Q: What does r²SCAN give for Rh2BiSbS2 (space group P21) (4 + 4 superlattice)?
A: The electron effective mass is 1.62 m_e.